| formula | system | functional | work function [eV] |
|---|---|---|---|
| bare molybdenum(110) | full inhibitor layer of 1-octanethiol (bound by OctSH → C8H17S* + ½ H2), supercell area 1.54 nm², surface density 5.9 molecules per nm² | r2SCAN+rVV10 | 2.61 |
| Ru(0001), with a quarter layer of O in hcp hollows (2×2) | periodic surface cell, 1.01 nm² in area | rev-vdW-DF2//r2SCAN+rVV10 | 5.44 |